Task: estimate the r2SCAN result for ScPb2TaO6 [P4/mmm] (at 16 GPa).
Answer: a 3.959 angstrom, c-axis lattice parameter 7.967 angstrom, crystal density 9.792 g/cm^3, mean NN distance 2.098 angstrom, shortest bond length from Pb to its first coordination sphere 2.650 angstrom and longest Pb–X distance (X = first-shell neighbor) 2.975 angstrom